Hg3ZnSe4 in I-42m | r2SCAN+rVV10 | volume: 27.2 Å³/atom
SrNi₂Pt₃ in P6/mmm, (112̄1)-oriented surface | r²SCAN | work function: 4.17 eV
gamma-tantalum oxynitride, interstitial Cu | the study of a defect (r2SCAN, against HSE06's band edges) | defect's formation energy in mid-gap, under the growth that favours it: 0.53 eV | interstitial's formation energy in mid-gap, from its element: 0.53 eV
tetragonal potassium azide | r2SCAN+rVV10 | electrons' least distance to the next band, among the states near their edge: 0.05 eV | electron mass in the lightest direction: 1.04 mₑ | electron mass in the heaviest direction: 2.07 mₑ | distance from the electrons' edge to the other spin's: 0.00 eV | electrons' distance to the next band at their edge: 0.06 eV | holes' least distance to the next band, among the states near their edge: 0.26 eV